DFT results

| crystal | space group | method | electron effective mass [m_e] |
|---|---|---|---|
| monoclinic FeGeSe | P2$_{1}$/c, monoclinic | r2SCAN | 1.60 |
| monoclinic Zn$_{2}$BaF$_{6}$ | C2/m, monoclinic | r2SCAN | 0.56 |
| monoclinic C$_{10}$H$_{16}$BrCuN$_{4}$S$_{2}$ | C2/c, monoclinic | r2SCAN+rVV10 | 1.90 |
| orthorhombic SnAl$_{2}$S$_{4}$ | Cccm, orthorhombic | r2SCAN | 0.72 |
| K(IF5)2(HF2) | I4/mcm | r2SCAN | 1.90 |
| tetragonal Lu$_{2}$Ba$_{3}$O$_{5}$Te | P4/mmm, tetragonal | r2SCAN | 0.52 |
| LaRhSe3 | Pnma | r2SCAN | 0.72 |
| trigonal MnTlLiCl$_{6}$ | P312, trigonal | r2SCAN+U+rVV10 | 0.44 |
| delta-CsPbI3 | Pnma | r2SCAN+rVV10 | 0.58 |
| orthorhombic CdKRb$_{2}$F$_{5}$ | Immm, orthorhombic | r2SCAN | 0.53 |
| La3Ta2N5S2 | I4/mmm | r2SCAN | 0.21 |
| rhombohedral MnZn$_{2}$F$_{6}$ | R3, rhombohedral | r2SCAN+U | 0.50 |
| orthorhombic calcium orthostannate (Ca$_{2}$SnO$_{4}$) | Imma, orthorhombic | r2SCAN | 0.39 |
| Ba2Fe2O5 | Imma | r2SCAN+U | 2.00 |
| scheelite-type praseodymium arsenate | - | r2SCAN | 0.91 |
| cubic ordered BaBr$_{1.5}$Cl$_{0.5}$ | Pn-3m, cubic | r2SCAN+rVV10 | 0.77 |